DFT results

SrHfPt (No. 129) by MS0 → calculated band gap 0.0 eV
Ba2Ca4HfO8 (No. 139) by HSE06 hybrid DFT → calculated band gap 4.4 eV
Be4SeO7 (No. 216), on the lattice of Be4TeO7 by HSE06 hybrid DFT → calculated band gap 1.5 eV
Sc3ZnIn3Si2 (No. 189) by HSE06 hybrid DFT → calculated band gap 0.0 eV